Computed values

compound  case  method  remark  net Ir growth per cycle at 400 °C [atoms/nm²]
thermal ALD of Ir on Ir(100) from Ir(EtCp)(chd), then O3, then H2  doses: 10 Pa for 2 s then 100 Pa for 10 s then 100 Pa for 10 s, with 5 s purges, chd: 1,3-cyclohexadiene  a mean-field microkinetic model on rev-vdW-DF2 (worse than guessing on published processes)  this model missed its lab check; the model has no sink for the precursor's carbon, so any that stays limits growth; etching; that may be false, as this functional puts deposition too far uphill; the outcome rests on a by-product's vapour pressure, which is very unsure; etching may be this functional's error  -5.3